Computed values

* bare Ru(0001) versus methylated amorphous SiO₂ (a model of SiOCH), with 2.8 Si-CH₃ and 1.4 OH per nm², initial uptake of dicarbonyl(cyclopentadienyl)cobalt after the inhibitor aniline (100 Pa; a full layer wherever it stays), p_precursor = 10 Pa: transition-state theory on optB88-vdW//r²SCAN+rVV10 (no better than guessing on published processes) (remark: r2SCAN+rVV10 missed its lab check on sticking probabilities; first steps on ideal surfaces, not a film's selectivity; one patch of a glass that a learned potential made; the slab may have a lower form; this approach missed its lab check on selectivity; uptake on Ru(0001) may be too high; uptake on SiOCH is rough) log10 of the ratio of the uptake rate on Ru(0001) to that on SiOCH at 150 °C 15.0, log10 of the ratio of the uptake rate on Ru(0001) to that on SiOCH at 250 °C 12.6, log10 of the ratio of the uptake rate on Ru(0001) to that on SiOCH at 350 °C 11.3